DFT results

With HSE06, we obtain for monoclinic LaPtSi2 [No. 15] a density of states within about 0.4 eV of the Fermi energy of 0.299 states/eV per atom.

With PET-OMAD-S (machine-learned potential), we obtain for a neutral Pt antisite on the Ir site in hexagonal Mg3Ir2PtIn3 [No. 189] (27-atom supercell, referenced to the pure elements) an E_form of -0.79 eV.

With PBEsol, we obtain for Ba6Ru2N6O [R-3] a volume of 20.7 Å³ per atom.

Calculations on a neutral Ni monovacancy (11-fold site) in hexagonal Fe2Ni7 [No. 189] (nickel-rich, 27 atoms/cell) with PBEsol yield an E_form of 1.58 eV.

Calculations on a (100) slab of tetragonal BaPt4Si4 [No. 87] (film thickness 16.9 Å) with r2SCAN yield an average nearest-neighbor distance ⟨dNN⟩ of 2.478 Å, a slab thickness between the outermost nuclei of 15.49 Å and a separation of the closest pair of atoms of 2.320 Å.

With PBEsol, we obtain for the (110) surface of ThNiSi [I41md] (5.7 Å film) a density of states within about 0.2 eV of the Fermi energy of 0.936 states/eV per atom.

Calculations on a (100) slab of monoclinic Pd5Se [No. 12] (film thickness 11.5 Å) with r2SCAN yield a vacuum work function of 4.71 eV.

Calculations on a neutral S monovacancy (site 4 of 7) in rhombohedral Ta3MoS7Se [No. 160] (36-atom supercell) with HSEsol yield a density of states within about 0.4 eV of the Fermi energy of 0.358 states/eV per atom.

Calculations on a (111) slab of vacancy-ordered double perovskite Rb2ZrCl6 (film thickness 5.8 Å) with HSE06 yield an electron affinity (EA) of 2.77 eV.

Calculations on a (110) slab of fcc Ru (film thickness 8.0 Å) with PBEsol yield a vacuum work function of 4.38 eV. When Ru (hexagonal close packed, P63/mmc) is measured, the work function is 4.71 eV.

With PBEsol, we obtain for a neutral C monovacancy in tetragonal Ge4SiC [No. 119] (30-atom supercell) a density of states within about 0.4 eV of the Fermi energy of 0.232 states/eV per atom.

Calculations on a neutral Al antisite on the Cu site (site 2 of 2) in trigonal Ag3Cu2Al [No. 156] (24-atom supercell) with WC yield a density of states within about 0.4 eV of the Fermi energy of 0.297 states/eV per atom.

Calculations on Ta substituting for Zr in Zr2V3Cr [R-3m] (1 in 8) with HSE12s yield a density of states within about 0.4 eV of the Fermi energy of 0.776 states/eV per atom.

With HSE06, we obtain for a neutral P monovacancy (3-fold site) in monoclinic CaP4 [No. 14] (calcium-rich, 30 atoms/cell) an E_form of 1.20 eV.

With r2SCAN, we obtain for a (110) slab of tetragonal Fe4GaAl5 [No. 123] (film thickness 8.2 Å) a magnetic moment of 0.67 μ_B/atom.

With r2SCAN+rVV10, we obtain for a neutral Mo monovacancy in rhombohedral YMo6Se8 [No. 148] (30-atom supercell) (remark: doubtful: the average over energy may be far from the value at the Fermi level itself, and can even change the other way) a density of states within about 0.4 eV of the Fermi energy of 0.293 states/eV per atom.